CoNiSi₂(010) surface in Pmc2₁, orthorhombic, film thickness 11.5 Å
functional: r²SCAN+rVV10
calculated E_gap: 0.00 eV

RuCo₃Cu(112̄0) surface in R3m, rhombohedral, film thickness 7.6 Å
functional: r2SCAN
calculated E_gap: 0.00 eV